Computed values

At the HSE06 level, Be2ZnTe3 (Cc) shows a minimum atomic pair distance r_min of 2.430 Å.

At the r²SCAN level, Hf₂PtGa₂ (C2/m) shows a minimum atomic pair distance r_min of 2.486 Å.

At the HSE06 level, NaAlSe₂ (C2/c) shows a minimum atomic pair distance r_min of 2.396 Å.

At the r²SCAN level, Ta2Se3 (P21/m) shows a minimum atomic pair distance r_min of 2.512 Å.